[DFT (PBE)] GaNbCGe [P3m1]: formation energy per atom = 0.25 eV/atom